DFT results

Crystal, Case, Theory, Remark, Result
amorphous Al2O3 sandwiched between two Ru(0001) electrodes, O atom (bonded to 4 Al at 1.91 to 1.98 Å; 4.7 Å into the amorphous Al2O3 from the electrode's outer plane) in a stack, PBEsol ΔSCF on r2SCAN geometries, "atoms' shifts narrowly missed their lab check; one small model of the interface; the stack has a lower, rebuilt form; the oxide's binding energies are probably too high", "EB(O 1s) relative to EF, calibrated to one measured peak 531.81 eV"
ZnF2(110) with an extra ZnF2 formula unit, "reaction ZnCl* + F* → ZnFCl(g) at the added Zn atom (originally bonded to 5 F), 1.65 nm² supercell", ωB97M-V//r2SCAN+rVV10, not checked against measurements, desorption energy of the etching product 2.14 eV
"La-substituted BaTiO3 perovskite (2 La replacing Ba, 1 Ba vacancy, 8-f.u. cell)", "minimum-energy arrangement among those tried, cell and ions relaxed to zero stress, Cm, pseudocubic directions a ≤ b ≤ c, single-domain state, fixed cell, 0 K", r2SCAN+rVV10 with PBEsol's Born charges and ε∞, "this method missed its lab check; functionals disagree over twofold along one direction; functionals disagree on how polar it is; the cell is polar, so this may be a frozen ferroelectric's response", static relative permittivity εr (lowest principal value) 69.7; middle eigenvalue of ε_static 146; largest eigenvalue of the static dielectric tensor 211
polar orthorhombic (Pca21) Hf0.5Zr0.5O2 with Ga on 6.25% of the cation sites and compensating vacancies on 1.56% of the O sites, "stress-free, one quasi-random Hf15Zr15Ga2O63 cell", r2SCAN+rVV10, -, "average dynamical charge of Ga, Born (transverse) 3.49 e; average dynamical charge of Hf, Born (transverse) 5.21 e; average dynamical charge of Zr, Born (transverse) 5.30 e; average dynamical charge of O, Born (transverse) -2.61 e"
diffusion of the Al self-interstitial along the (211) twin boundary in θ-CuAl2, -, RPBE, "not checked against measurements; the defect's lowest form includes an antisite, and might come apart", point-defect segregation energy from bulk CuAl2 (negative if exothermic) -0.59 eV
surface decomposition of HCO* to CO* + H* on the Al termination of RuAl(100), -, harmonic transition-state theory on r2SCAN+rVV10//rev-vdW-DF2, the same calculation in rev-vdW-DF2 missed its lab check on barriers, "base-10 logarithm of the forward reaction rate constant in s⁻¹ at 200 °C 7.9; base-10 logarithm of the forward reaction rate constant in s⁻¹ at 300 °C 9.0; base-10 logarithm of the forward reaction rate constant in s⁻¹ at 400 °C 9.9; log10(k_rev/s⁻¹) at 300 °C, per site at unit coverages 11.0"
HCN(ads) → CN(ads) + H(ads) on Ti5Si3(0001) with mixed Si/Ti termination, -, RPBE//rev-vdW-DF2, its magnetic state may differ from rev-vdW-DF2's; the program warned about an electronic state, activation energy from the adsorbed reactant 1.80 eV
Cr single atom + V_S(top) in free-standing 1H-NbS2 monolayer, "deposited from above, final relaxed position", rev-vdW-DF2, the same calculation in r2SCAN+rVV10 missed its lab check, out-of-plane position relative to the sheet centre plane 2.09 Å